First-principles data

We ran r2SCAN+SOC on a neutral missing Ru atom (v_Ru) (6-fold site) in intermetallic La8Ru3Pt2 (P-1, no. 2) (26-atom cell, from the pure elements) (remark: doubtful: it includes the strain energy of another functional's geometry) and found that its E_form is 0.53 eV. We ran DFT (LDA) on a neutral missing As atom (v_As) in U2AsN2 (P-3m1, no. 164) (30-atom cell, from the pure elements) (remark: doubtful: it includes the strain energy of another functional's geometry) and found that its E_form is 3.79 eV. We ran MACE-MPA-0+D3(BJ) (machine-learned potential) on a neutral missing Sn atom (v_Sn) (site 2 of 2) in ordered Cd1.5Zn0.5SnO4 (Pm, no. 6) (28-atom cell, from the pure elements) and found that its E_form is 10.79 eV. We ran r2SCAN+SOC on a neutral missing Sn atom (v_Sn) (next to 12 Pd) in intermetallic Pd7Au6Sn3 (P4/mmm, no. 123) (32-atom cell, from the pure elements) (remark: doubtful: it includes the strain energy of another functional's geometry) and found that its E_form is 2.72 eV. When neutral In on the P site (In_P) (next to 2 Al and 2 In) in In2Al2N3P (Pm, no. 6) (32-atom cell, from the pure elements) is calculated with DFT-r2SCAN, the E_form is 2.66 eV. When a neutral Si-on-Cu antisite in BaCaCu2Si2 (P-3m1) (24-atom cell, from the pure elements) is calculated with DFT-PBEsol, the E_form is -1.03 eV. We ran DFT-HSE06 on a neutral missing Hf atom (v_Hf) (site 3 of 4) in ordered Hf1.5Ti0.5CN (C2/m, no. 12) (48-atom cell, from the pure elements) (remark: doubtful: it includes the strain energy of another functional's geometry) and found that its E_form is 2.58 eV. When a neutral missing O atom (v_O) (next to 1 Si) in ordered Sn0.25Ge0.25Si0.5O2 (P-4, no. 81) (24-atom cell, from the pure elements) is calculated with DFT-PBEsol, the E_form is 3.28 eV. We ran r2SCAN+SOC on a neutral missing Nb atom (v_Nb) (next to 3 Mo, 6 Nb, 1 Ta and 4 W) in ordered Ta0.25Nb0.75W0.75Mo0.25 (R3m, no. 160) (32-atom cell, from the pure elements) and found that its E_form is 3.92 eV. We ran DFT-r2SCAN on a neutral Cd vacancy (site 3 of 4) in Cd4Hg3Se3Te4 (Cm) (42-atom cell, from the pure elements) (remark: doubtful) and found that its E_form is 3.20 eV. We ran DFT-HSE06 on a neutral missing P atom (v_P) in InGa2PAs2 (Cm, no. 8) (36-atom cell, from the pure elements) (remark: doubtful: it includes the strain energy of another functional's geometry) and found that its E_form is 3.34 eV. When a neutral missing Si atom (v_Si) (4-fold site) in ordered CaPt2Sn0.5Si1.5 (P-4m2, no. 115) (30-atom cell, from the pure elements) is calculated with BLYP (remark: doubtful: it includes the strain energy of another functional's geometry), the E_form is -0.60 eV.